DFT results

r²SCAN predicts that a neutral vacant Sb site (VSb) (site 1 of 2) in trigonal B₃PSb₂ (P3m1, trigonal) (+1% equibiaxial strain in (0001) ∥ cubic {111}, supercell size: 54 atoms) has a M_tot per cell of 1 μ_B and a largest single-site spin moment (m_max) of 0.277 μ_B.
HSE06@PBE predicts that substitutional Pb on the Li site (PbLi) (next to 2 Br and 4 Cl) in tetragonal Li₂ClBr (P4/mmm, tetragonal) (1/16 substitution) has a computed widest band gap in the vicinity of the Fermi level of 3.466 eV, a computed occupied-unoccupied gap of 1.453 eV, a M_tot per cell of 1 μ_B and a largest single-site spin moment (m_max) of 0.207 μ_B.
DFT-LDA predicts that trigonal TiMoC (P3m1, trigonal) (remark: doubtful: it includes the strain energy of another functional's geometry) has an enthalpy of formation of -0.48 eV atom⁻¹.
PET-OMAD-S (machine-learned potential) predicts that the (110) facet of zircon-type ZrSiO₄ (thickness t = 7.0 Å) has a specific surface energy of 1.28 J/m².